First-principles data

crystal; space group; method; result; measured
In3Na3P2; Pmmm, no. 47; PBEsol; near-Fermi-level density of states (DOS, window half-width ≈ 0.2 eV) 0.483 states/eV per atom; -
magnetite (iron(II,III) oxide); -; PBE; "cell length a 8.391 Å; mass per unit volume 5.206 g/cm3; average nearest-neighbor distance 1.933 Å"; a = 8.391 Å (spinel, synthetic), density 5.197 g/cm³ (inverse spinel)